r2SCAN on r2SCAN+rVV10 geometries predicts that the reaction Si-Si + CH3OH → Si-OCH3 + H-Si of one molecule with one Si-Si bond in hydrogenated a-Si containing 10 atomic percent hydrogen (represented by H₁₂Si₁₀₈) (at one 2.36 Å bond picked as typical, with the attacked Si bonded to 4 Si, and the leaving Si to 4 Si at angles of 88°, 102° and 111° to the bond) (remark: the same calculation in r2SCAN+rVV10 missed its lab check on reaction energies; a learned potential made the glass; some cells of the glass have a lower form) has a reaction energy relative to the gas-phase molecule and the pristine glass (negative = exothermic) of 1.53 eV.

rev-vdW-DF2 gives the reaction Si3H8* → SiH3SiHSiH3* + H* on Si-terminated Mo3Si(110) precovered with 3.0 CO per nm² (1.35 nm² cell) (remark: not checked against measurements; it may split as it lands; an adsorbate has partly split) a reaction energy at infinite separation of the adsorbed species of -0.21 eV.

ωB97M-V//r2SCAN+rVV10 gives the reaction Ga(C2H5)2* → GaC2H5* + H* + C2H4(g) (β-hydride elimination; the group's β H atom goes to a surface In atom that is bonded to its site) at two bonded surface atoms (In-H and P-Ga(C2H5)2) on otherwise clean InP(110) surface (1.47 nm² cell) (remark: not checked against measurements) a reaction energy with products at infinite separation of 2.02 eV, a reaction energy, final state = products on the surface before desorption of 1.66 eV and an E_des of the gaseous product of 0.36 eV.

rev-vdW-DF2//r2SCAN+rVV10 gives the ligand transfer O* + SOCl2 → O-SOCl* + Cl*, which hands Cl to a top Hf atom (originally bonded to 5 O) on clean amorphous HfO₂ surface (1.19 nm² cell) (remark: not checked against measurements; one patch of a glass that a learned potential made; other bonds change too) a reaction energy from the separated reactants to the product of -3.18 eV.